Simulation summary

| compound | case | functional | remark | result |
|---|---|---|---|---|
| a-SiO2 with a surface fluorine concentration of 4.1 at./nm² | etch step (*O)SiF3 + CF4(g) → *OCF3 + SiF4(g) (CF4 breaking the last Si-O back bond; once the site has reacted with 1 HF), surface Si with pre-reaction bonds to F of 1.56, 1.57 and 1.57 Å and to O of 1.61 Å, of which the 1.61 Å one breaks, lateral cell area 1.45 nm² | r2SCAN+rVV10 | one edge is a state of the slab's back; one patch of a glass that a learned potential made; one site of one small amorphous model; the surface is metastable, as it has a lower form | calculated initial thin-slab band gap including surface states 6.46 eV; calculated band gap of the thin slab at the transition state, including surface states 2.83 eV; calculated HOMO–LUMO gap of the thin slab after the step (including surface states, any gaseous product removed) 6.49 eV |
| hydrogen-terminated silicon (110) with one Si-H bond per top-layer atom | etch step (*Si)SiCl3 + HCl(g) → *SiH + SiCl4(g) (HCl breaking the last Si-Si back bond; once the site has reacted with 2 HCl), computational cell spanning 1.25 nm² in the surface plane | HSE06-D3(BJ)//r2SCAN+rVV10 | its k-points omit Γ, so the gap may be too wide; may include the relief of strain in an etched pit | calculated HOMO–LUMO gap of the thin slab after the step (including surface states, any gaseous product removed) 2.55 eV; top of the slab's occupied states relative to vacuum at the end of the step, with any evolved gas removed -5.59 eV; bottom of the slab's unoccupied states relative to vacuum at the end of the step, with any evolved gas removed -3.03 eV |
| amorphous Si3N4 with 4.3 NH2 and 4.3 NH per nm² | etch step (*N)3Si(NH2) + HCl(g) → (*N)2SiCl(NH2) + *NH (HCl breaking the Si-N back bond), at the Si that starts bonded to N at 1.72, N at 1.75, N at 1.77 and N at 1.77 Å, whose 1.77 Å bond breaks, 1.16 nm² cell | HSE06-D3(BJ)//r2SCAN+rVV10 | its edge-sharing tetrahedra may be unusually reactive; one patch of a glass that a learned potential made; one site of one small amorphous model; the surface is metastable, as it has a lower form | calculated HOMO–LUMO gap of the thin slab after the step (including surface states, any gaseous product removed) 4.55 eV; top of the slab's occupied states relative to vacuum at the end of the step, with any evolved gas removed -5.44 eV; bottom of the slab's unoccupied states relative to vacuum at the end of the step, with any evolved gas removed -0.89 eV |